Computed values

Q: What does r2SCAN molecular dynamics give for the recoil ejection of S from the surface of clean Cu(110) surface after addition of 1.4 S/nm² (outermost surface S, 5-fold coordinated to Cu, one run after a 5.627 eV kick straight out along the normal, lateral cell area 0.72 nm², 0 K)?
A: The surface-normal KE of S (t = 9.2 fs) is 4.93 eV, the surface-normal KE of S (t = 19.82 fs) is 3.42 eV, the surface-normal KE of S (t = 33.22 fs) is 1.87 eV, the surface-normal KE of S (t = 48.09 fs) is 1.12 eV, the surface-normal KE of S (t = 71.66 fs) is 0.58 eV and the surface-normal KE of S (t = 101.38 fs) is 0.32 eV.